Calculated properties

## HfSiO4 [I41/amd], -1% uniaxial strain along [001]
HSE06+BSE results
energy of the lowest bright exciton: 6.592 eV
refractive index at 589 nm with excitons: 2.015

## SiC$_2$N$_4$ [Pn-3m], +3.6% equibiaxial strain in (111)
G0W0+BSE results
remark: doubtful: the result may have an error that comes from the set-up or the analysis
energy of the lowest bright exciton: 5.464 eV
onset of strong absorption (10 per μm): 5.397 eV
reflectance at 589 nm: 5.863 %
refractive index at 589 nm: 1.639